First-principles data

When an O atom (in C9H21O3Ti; bonded to C and Ti, and to Hf of the surface; one of 2 alike) of the adsorbed product of the step Ti(OiPr)4 → Ti(OiPr)3* + OiPr* on bare monoclinic HfO2(-111) (coverage 0.76 per nm²) is calculated with r2SCAN ΔSCF on r2SCAN+rVV10 geometries (remark: its lab check passed, but had no case like this; the product may have lower forms), the core-level O 1s binding energy (from the vacuum level of the adsorbate-free surface, calibrated to one measured line) is 536.90 eV, the core-level O 1s binding-energy shift (relative to the substrate's own line) is 1.41 eV, the initial-state part of the O 1s shift (relative to the substrate's own line) is 1.02 eV and the final-state (screening) part of the O 1s shift (relative to the substrate's own line) is 0.39 eV.